We ran HISS + transition-state theory with r2SCAN prefactors on oxygen vacancy point defect in non-crystalline In2O3 (structure 5, 180 atoms per cell) (remark: a learned potential made the glass; not checked against measurements) and found that its log10 of the defect diffusion coefficient in cm²/s for charge state +2 at 100 °C is -17.0, its log10 of the defect diffusion coefficient in cm²/s for charge state +2 at 200 °C is -13.7, its log10 of the defect diffusion coefficient in cm²/s for charge state +2 at 300 °C is -11.6 and its log10 of the defect diffusion coefficient in cm²/s for charge state +2 at 400 °C is -10.1.

When hexagonal vanadium disilicide (VSi2) in P6222, hexagonal (C40-type structure, fully relaxed shear deformation in the (0001)[-12-10] system) is calculated with r2SCAN meta-GGA, the change in volume when sheared to 1.4% strain is 0.0 %, the change in volume when sheared to 3.5% strain is 0.0 %, the change in volume when sheared to 7% strain is 0.1 %, the change in volume when sheared to 10.5% strain is 0.1 %, the change in volume when sheared to 14% strain is 0.3 % and the change in volume when sheared to 17.5% strain is 0.6 %.

We ran HSE06 hybrid DFT on the Si_Hf-Cu_i associate in baddeleyite-type hafnium dioxide (charge 0, spin 1/2, about C1 symmetry, nucleus: O with 3 Hf at 2.04 to 2.21 Å and 1 Cu at 2.22 Å, 2.22 Å from the atom with the most spin) and found that its atomic p spin population ρp (PAW sphere) is 0.019 electrons.

When a 5-atom Al cluster on monolayer 1T-SnS2 (lowest form found, unreacted with the surface) is calculated with DFT (PBEsol) (remark: the same calculation in r2SCAN+rVV10 missed its lab check; a larger cell may hold a lower, longer shape; rests on an intact structure that is metastable against reacting with the surface), the formation energy per atom relative to the bulk metal is 0.76 eV, the Eb/n relative to isolated gas-phase atoms (positive = bound) is 3.05 eV and the energy cost of dividing into two surface-bound clusters with 3 and 2 atoms is 0.40 eV.

When the reaction H(surface) + 1/2 F2(g) → F(surface) + 1/2 H2(g) on 4H-SiC(000-1) with a full H monolayer on the surface C atoms, after 12.2 nm⁻² of the H have been replaced by F (surface area of 0.98 nm² per cell) is calculated with r2SCAN+rVV10 (remark: this method missed its lab check on metals; a rebuilt layer, which a real surface needn't reach; on the hexagonally stacked one of this polytype's two terraces), the coverage-averaged reaction energy, 0 → this coverage is -2.90 eV.

When an In atom (bonded to 6 O; 3.06 Å from the defect) at interstitial H (charge +1; as a hydroxyl; nearest metals Ga at 2.5 Å, Zn at 2.6 Å, Zn at 2.8 Å, In at 2.9 Å and In at 2.9 Å) in a-InGaZnO (In:Ga:Zn = 2:3:1) is calculated with HSE06 on r2SCAN geometries (remark: such values missed their lab check, which had only other elements; a learned potential made the glass), the C_Q (e²qQ/h) of ¹¹⁵In is 270 MHz.

We ran PBEsol at r2SCAN's lattice on the C_O-Ge_Ga associate in β-gallia in C2/m, monoclinic (0 charge state, on 3-fold oxygen and 4-fold gallium sites, in C1 symmetry) and found that its d(C–Ge) at the defect is 1.833 Å.

We ran HSE06 hybrid DFT on an interstitial H atom near the interface of a Si3N4 layer on Si(111) (5.8 Å from interface 1 into the Si, q = +1: bonded to 2 Si, q = -1: bonded to 1 Si) (remark: one site in one model; this method missed its lab check) and found that its effective correlation energy U for defect charge q = 0 is -0.14 eV.

We ran rev-vdW-DF2 on the sublimation 1/2 Ag2(C10H19N2)2(s) → AgC10H19N2(g) (C10H19N2 has SMILES CC(C)(C)N=C1CCC(C)(C)[N-]1) (crystalline molecular solid, P21/c symmetry, primitive-cell Z = 2) (remark: this method missed its lab check on differences between like compounds; probably too high, as the crystal has no thermal expansion or disorder; a very soft mode may overstate the entropy and pressure) and found that its entropy change from crystal to vapour at 298 K and a pressure of 1 bar is 236 J/(mol K).

When the Pt(111)/Pca2_1-Hf0.5Zr0.5O2(111)/Pt(111) junction in short circuit (6 cation planes thick, ordered alloy, fcc Pt strained to fit the film, abrupt single-domain model, polarization counted from cubic fluorite, with 1/2 O added and 1/2 H added for each outermost cation at its top interface, polarized toward the top interface, planes counted from the interface that the polarization points away from) is calculated with r2SCAN+rVV10 (remark: not checked against measurements; an electrode reconstructed), the LDOS at EF (cation plane 1) is 0.028 per eV per cation, the LDOS at EF (cation plane 2) is 0.0019 per eV per cation, the LDOS at EF (cation plane 3) is 9.8e-05 per eV per cation, the LDOS at EF (cation plane 4) is 8.1e-05 per eV per cation, the LDOS at EF (cation plane 5) is 0.0017 per eV per cation and the LDOS at EF (cation plane 6) is 0.024 per eV per cation.

When the reaction Ni(CH2CHCH2)(Cp)* → Ni(CH2CHCH2)* + (Cp)* on Ni/Si-terminated NiSi(111) precovered with 7.8 Ni per nm² (in-plane cell area 1.16 nm²) is calculated with RPBE//rev-vdW-DF2 (remark: an adsorbed state may be short-lived; only an estimate, as no saddle converged), the Ea from the adsorbed reactant is 0.04 eV.

When SiH2I2 on the bare (0001) facet of hexagonal La2O3 (coverage 0.83 × 10¹⁴ cm⁻², molecular state) is calculated with r2SCAN+rVV10 (remark: at best metastable, as a reacted form is lower in r2SCAN+rVV10), the substrate deformation energy E_def,sub is 0.54 eV, the adsorbate deformation energy is 1.30 eV, the interaction energy (E_int) of the distorted fragments, adsorbate and surface is -3.28 eV, the nonlocal correlation contribution to the adsorption energy (dispersion) is -0.37 eV, the ΔZPE_ads is 0.03 eV and the ω_max of the adsorbate (harmonic) is 2030 cm-1.

We ran harmonic transition-state theory on optB88-vdW//rev-vdW-DF2 on the surface reaction N2H4(ads) → 2 NH2(ads) on Ir(211) with CH2CHCH2 preadsorbed at a coverage of 1.8 nm⁻² (in-plane cell area 1.09 nm²) (remark: the same calculation in rev-vdW-DF2 missed its lab check on clean surfaces' barriers; any barrier to entering the layer is left out) and found that its log10 γ (reaction probability per gas-phase collision with the surface, no blocking by the layer, 300 °C) is 0.0.

We ran PBE0-D3(BJ) on r2SCAN+rVV10 geometries on the reaction P-O + HBr → P-Br + H-O of one molecule with one P-O bond in phosphosilicate glass with one P to eight Si (modelled as Si32P4O74) (lowest found in a search over such bonds) (remark: the same calculation in r2SCAN+rVV10 missed its lab check on reaction energies; the glass is a bond-switching model) and found that its energy of reaction from the separated gas molecule and glass, negative when energetically favored is -0.15 eV.

When a random atom in Ga-Zn-O in the amorphous phase (Ga:Zn at. ratio 1:2) (pristine structure) is calculated with r2SCAN ΔSCF (remark: not checked against measurements; a learned potential made the glass), the avg. ΔBE(Ga 2p) (14 sites, vs. mean Ga BE of the defect-free film) is -0.06 eV, the Ga 2p core-level binding energy shift relative to the Ga average in the defect-free film (minimum over 14 sites) is -0.61 eV, the highest Ga 2p core-level shift among 14 sites, relative to the mean Ga 2p binding energy of the defect-free film is 0.47 eV, the 1-standard-deviation spread of the Ga 2p XPS chemical shift over 14 sites is 0.31 eV, the avg. ΔBE(O 1s) (56 sites, vs. mean O BE of the defect-free film) is 0.01 eV and the O 1s core-level binding energy shift relative to the O average in the defect-free film (minimum over 56 sites) is -0.82 eV.

We ran optB88-vdW on rev-vdW-DF2 geometries on an ordered monolayer of the alkene C8H3F5 (Si-H* + R-CH=CH2 → Si-CH2CH2R*, R = pentafluorophenyl) on hydrogen-terminated silicon (111) surface with a single hydrogen atom on every outermost silicon atom (remark: not checked against measurements; a small difference, which magnifies errors) and found that its incremental reaction energy per added molecule (2.61 → 3.13 nm⁻², negative if exothermic) is -2.4 eV and its incremental reaction energy per added molecule (3.13 → 3.91 nm⁻², negative if exothermic) is -2.8 eV.

We ran HSE06 ΔSCF on r2SCAN+rVV10 geometries on a C atom (bonded to 2 H, C and S) of intact adsorbed EtSH on AlN(0001), with three F for every four top Al atoms (coverage 1.00 per nm²) (remark: its lab check passed, but had no case like this; the slab has an unscreened polarization field; the slab's own field lowers the top's lines by roughly 0.55 eV against the substrate's; a bond of the surface opens) and found that its C 1s BE (vs. E_vac of the adsorbate-free surface, one-point calibration to experiment) is 291.92 eV.

We ran rev-vdW-DF2//r2SCAN+rVV10 on the etch step (*N)2(*NH)SiH + HCl(g) → (*N)2(*NH)SiCl + H2(g) (HCl replacing H) on β-Si3N4(0001) with 6.0 NH and 6.0 Si-H per nm² (simulation cell of 1.50 nm²) (remark: not checked against measurements) and found that its pre-reaction adsorption energy (negative = favorable) is -0.34 eV, its energy of the separated products relative to the separated reactants is -0.94 eV, its ΔE (separated reactants → adsorbed products) is -1.01 eV and its desorption energy of the gas-phase product is 0.07 eV.

When one triplet O2 molecule in SnO2 glass is calculated with PBE0-D3(BJ) on r2SCAN+rVV10 geometries (remark: not checked against measurements; a learned potential made the glass; the search can miss sites where the gas takes an electron or reacts; in some cells the gas is partly an ion, which semilocal DFT favours, or some of the gas's spin passes to the glass, or a lower path may be missing, or what the saddle joins is unconfirmed, or the barrier is only a lower bound for its path, or the top is approximate, as no saddle converged, or one of the path's saddles is unconfirmed, so the barrier may be too low), the median Ea for permeation (highest transition state on the easiest route through the glass vs. the free gas, n = 5 cells) is 4.29 eV and the diffusion energy barrier ΔE_diff (top of the easiest pathway through the glass, with the lowest-energy site as zero), median value for 5 cells is 3.04 eV.

We ran ωB97M-V/SMD//B3LYP-D4 on the attack of F⁻(aq) that cleaves the Zr–O linkage in ZrF3–OSi(OH)3 (a molecular model of zirconium silicate) (1 M etchant, 3 more waters treated explicitly, bond from the metal to the incoming group forms first) (remark: this method missed its lab check; rough, as its top isn't a saddle; the metal has fewer neighbors than in many solids, so may react far more easily than its film; the metal may hold too few waters; ωB97M-V's barriers on metals are below measured ones; forms with a further bridge, which can be much lower, were left out) and found that its gas-phase electronic energy term in the Gibbs free energy barrier ΔG‡ at 25 °C is 12.1 kJ mol⁻¹, its continuum solvation contribution to ΔG‡ at 25 °C is 50.2 kJ mol⁻¹, its contribution of the zero-point energy change to the free energy of activation at 25 °C is -7.5 kJ mol⁻¹, its thermal enthalpy part of the Gibbs energy barrier at 25 °C is 0.2 kJ mol⁻¹ and its -TΔS term in the Gibbs free energy barrier at 25 °C is -2.1 kJ mol⁻¹.

We ran RPBE on a lone niobium adatom on Nb(100) (remark: the same calculation in r2SCAN+rVV10 missed its lab check on barriers) and found that its minimum activation energy for surface diffusion by hopping is 0.847 eV.

We ran rev-vdW-DF2 on interstitial F in the Cu(110) subsurface (1.8 F nm⁻², minimum-energy site for 2.15 Å ≤ depth ≤ 4.3 Å) (remark: a whole plane shifted sideways, so it may depend on the slab's size; metastable, as a structure with a displaced host atom lies lower) and found that its height of the fluorine atom over the uppermost atoms of the pristine surface is -2.77 Å, its closest fluorine–copper contact distance is 2.12 Å and its AIM atomic charge q_F is -0.75 e.

We ran transition-state theory on rev-vdW-DF2//r2SCAN+rVV10 on the reaction Cl* + H* → HCl(g) (recombinative desorption) at two bonded surface atoms (Ga-Cl and As-H) on otherwise clean GaAs(111)A-(2×2) (A = 1.66 nm² per surface cell) (remark: r2SCAN+rVV10 missed its lab check on barriers) and found that its log₁₀ of the first-order rate constant for barrier crossing at 400 °C, in s⁻¹ is 6.5, its log₁₀ of the first-order rate constant for barrier crossing at 550 °C, in s⁻¹ is 7.7 and its log₁₀ of the first-order rate constant for barrier crossing at 700 °C, in s⁻¹ is 8.5.

We ran CCSD(T)//ωB97X-D3(BJ) on the ionizing electron–Mn(NH2)(CO)3 collision producing Mn(NH2)(CO)2 + CO⁺ + 2e in the gas phase (remark: not checked against measurements; some of this molecule's thresholds have a large triples correction; a ground state's spin is unsure) and found that its thermochemical threshold at 0 K is 15.57 eV.

We ran finite-field PBEsol on those unreacted O-H bonds that were held in place (5 per cell) around the step O-H* + Ru(EtCp)(dmpd) → O-Ru(EtCp)* + Hdmpd (dmpd = 2,4-dimethylpentadienyl) on low-cristobalite SiO2(101) (single-silanol coverage: 4.9 nm⁻²) (in-plane cell area of 1.6 nm²) (remark: not checked against measurements; the product may have lower forms; each bond is taken as a local mode) and found that its total IR intensity of their stretching modes after the reaction step (electric field normal to the surface) is 22 km/mol.

When Sn/β-Mo2N(001) (single adatom, clean surface) is calculated with rev-vdW-DF2 (remark: the same calculation in r2SCAN+rVV10 missed its lab check on barriers), the minimum activation energy for surface diffusion by hopping is 0.994 eV.

We ran LAK on r2SCAN geometries on a Ga atom (bonded to 5 O; to 6 O without the defect; 3.91 Å from the defect) at interstitial H (charge +1; as a hydroxyl; nearest metals Ga at 2.5 Å, Ga at 2.5 Å, Ga at 3.3 Å, Zn at 3.4 Å and Ga at 3.5 Å) in a-InGaZnO (In:Ga:Zn = 1:3:2) (remark: such values missed their lab check; a learned potential made the glass) and found that its C_Q (e²qQ/h) of ⁷¹Ga is 12.8 MHz.

We ran r2SCAN meta-GGA on trigonal Ni2Al3 in P-3m1, trigonal (D5_13, shear on the (0001) plane in the [-12-10] direction, remaining stresses relaxed to zero) (remark: the indices depend on the axes' setting, which may be turned 180° about c from the usual one) and found that its strain energy at 19.2% shear strain is 146.6 meV per atom, its strain energy at 20.1% shear strain is 158.4 meV per atom and its strain energy at 21% shear strain is 170.0 meV per atom.

We ran r2SCAN+rVV10 on rev-vdW-DF2 geometries on an ordered monolayer of the carboxylic acid C19H38O2 (R-COOH → RCOO* + ½ H2, R = octadecyl) on bare β-Mo2N-type tetragonal W2N(001) (molecular coverage 3.64 nm⁻², 2 per periodic cell) (remark: not checked against measurements) and found that its work function Φ of the uncoated substrate is 3.92 eV.

When tungsten diffusion along the CSL heterointerface of Mo(110) and Ti-terminated TiN(111) (surface cell ratio 14:13, misorientation 0.8°, ε1 = 0.2% and ε2 = -2.7% in TiN) is calculated with r2SCAN meta-GGA (remark: this method missed its lab check; an idealized interface), the energy of the segregated solute minus that at its most stable site in bulk Mo is 0.00 eV.

When the F_O-F_O associate in rutile titania in P42/mnm, tetragonal (charge 0, spin 1, about C2 symmetry, nucleus: O with 3 Ti at 1.89 to 2.03 Å, 2.03 Å from the atom with the most spin, mean of 2 alike) is calculated with r2SCAN on HSE06 geometries, the ¹⁷O NQCC is 1.24 MHz and the integrated spin magnetization in the atom's Voronoi volume is 0.008 electrons.

We ran r2SCAN+rVV10//rev-vdW-DF2 on CH2CHCH2(ads) → CH2CHCH(ads) + H(ads) on Al/Cu-terminated θ-CuAl2(101) (remark: not checked against measurements; the surface itself rearranges) and found that its energy of reaction with all species adsorbed separately is 0.15 eV.